Task: estimate the r2SCAN meta-GGA result for Na2HfReO6 [I4/m, No. 87].
Answer: heat of formation -2.46 eV per atom

Task: estimate the r2SCAN meta-GGA result for ScFeGa2 [Pnma].
Answer: scandium electric field gradient (Vzz) 1.38 ×10²¹ V/m², η of the EFG at Sc 0.92, abs(CQ) for Sc 7.34 MHz, frequency of the uppermost Sc NQR line 1.43 MHz, iron electric field gradient (Vzz) 1.33 ×10²¹ V/m² and η of the EFG at Fe 0.11